At the RPBE//rev-vdW-DF2 level, the surface reaction N(CH3)2(ads) + H2O(ads) → HN(CH3)2(ads) + OH(ads) on Mo(321) (remark: not checked against measurements) shows a ΔrE for separately adsorbed species of -0.57 eV.
According to rev-vdW-DF2, the reaction Mo((CH3)3CN)2* → Mo((CH3)3CN)* + (CH3)3CN* on Si-terminated Mo3Si(110) (remark: this method puts whole depositions too far uphill) has a ΔrE for separately adsorbed species of 0.25 eV.
At the optB88-vdW//r²SCAN+rVV10 level, the reaction [C2H3O2]* + HfCl4 → Cl* + [C2H3O2]HfCl3* at a full inhibitor layer of acetic acid (bound by AcOH → C2H3O2* + ½ H2; 7.6 per nm²) on bare Ru(0001) (1.57 nm² cell) (remark: not checked against measurements; a chelated product may be lower; a product has no bond to the surface, and might desorb) shows an E(adsorbed products) − E(separated reactants) of -0.83 eV.
At the rev-vdW-DF2//r²SCAN+rVV10 level, the reaction O-[C3H9Si]* + MoCl5 → O-MoCl4* + [C3H9Si]Cl at a full inhibitor layer of (dimethylamino)trimethylsilane (bound by SiMe3(NMe2) + H* → SiC3H9* + C2H7N; 2.8 per nm²) on model native oxide of Cu: Cu2O(100), bridging OH coverage 5.6 per nm² (1.43 nm² supercell) (remark: not checked against measurements) shows an overall energy change of reaction from isolated reactants to isolated products of -1.11 eV.
According to RPBE//rev-vdW-DF2, the reaction Al(CH3)* + H* → Al* + CH4* on W(110) (remark: this method puts whole depositions too far uphill) has a ΔrE for separately adsorbed species of 0.78 eV.
According to RPBE//r²SCAN+rVV10, the etch step *Pt + *O → PtO(g) (the Pt is an adatom, and takes O from the terrace) on Pt(111) with 0.9 O per nm² on its terrace (1.07 nm² cell) (remark: not checked against measurements; its electronic state is in doubt; the open-shell product is less sure) has a ΔE to the separated products of 2.32 eV and an E_des (from the most stable adsorbed form found) of 3.05 eV.
According to optB88-vdW//rev-vdW-DF2, the reaction cyclo[CH(SiCl)CHCHCHCH]* → cyclo[CH(Si)CHCHCHCH]* + Cl* on Si-terminated CoSi2(111) (remark: not checked against measurements) has a ΔrE for separately adsorbed species of 0.17 eV.
At the ωB97M-V//r²SCAN+rVV10 level, the reaction O-H* + HfCp(OMe)3 → O-Hf(OMe)3* + CpH (HfCp(OMe)3 = (cyclopentadienyl)trimethoxohafnium) on a-Al2O3 (7.2 OH/nm²) (1.11 nm² supercell) (remark: not checked against measurements; one patch of a glass that a learned potential made; other bonds change too; the slab has a lower form) shows an E(adsorbed products) − E(separated reactants) of -2.96 eV, an overall energy change of reaction from isolated reactants to isolated products of -2.30 eV and a by-product desorption energy of 0.66 eV.
At the optB88-vdW//r²SCAN+rVV10 level, the reaction Ru(dmbd)(CO)3 → Ru(dmbd)(CO)2* + CO* (Ru(dmbd)(CO)3 = tricarbonyl(2,3-dimethylbutadiene)ruthenium) on bare (001) face of TiSi2 in the C54 structure (Strukturbericht notation) (1.57 nm² supercell) (remark: not checked against measurements; other bonds change too; the slab has a lower form) shows an E(adsorbed products) − E(separated reactants) of -2.94 eV.
According to optB88-vdW//rev-vdW-DF2, the reaction AlCpCl* → AlCl* + (Cp)* on Al-terminated Al3Ti(110) (remark: this method puts whole depositions too far uphill) has a ΔrE for separately adsorbed species of 0.39 eV.
According to HSE06-D3(BJ)//r²SCAN+rVV10, the reaction [C2H3O2]* + MoF6 → F* + [C2H3O2]MoF5 at a full inhibitor layer of acetic acid (bound by AcOH + NH2* → C2H3O2* + NH3; 4.3 per nm²) on amorphous Si3N4 surface with 4.3 NH2 nm⁻² and 4.3 NH nm⁻² (1.16 nm² supercell) (remark: not checked against measurements; its edge-sharing tetrahedra may be unusually reactive; one patch of a glass that a learned potential made; the slab has a lower form) has an E(adsorbed products) − E(separated reactants) of -0.64 eV and an overall energy change of reaction from isolated reactants to isolated products of -0.08 eV.
According to HSE06-D3(BJ)//r²SCAN+rVV10, the reaction O-H* + Al(iBu)3 → O-Al(iBu)2* + isobutane (Al(iBu)3 = triisobutylaluminium) on methylated amorphous SiO2 (a model of SiOCH), with 2.8 Si-CH3 and 1.4 OH per nm² (1.45 nm² cell) (remark: not checked against measurements; one patch of a glass that a learned potential made; the slab may have a lower form) has an E(adsorbed products) − E(separated reactants) of -2.85 eV, an overall energy change of reaction from isolated reactants to isolated products of -2.43 eV and a by-product desorption energy of 0.42 eV.